| Compound | Space group | Functional | Electrons per atom (filled shells, Au 5d) | Band centre from the Fermi level (filled shells, Au 5d) [eV] | Electrons per atom (filled shells, Zn 3d) | Band centre from the Fermi level (filled shells, Zn 3d) [eV] |
|---|---|---|---|---|---|---|
| SrAu10Zn2 | Fmmm | r2SCAN meta-GGA | 9.8 | -4.41 | 10 | -7.74 |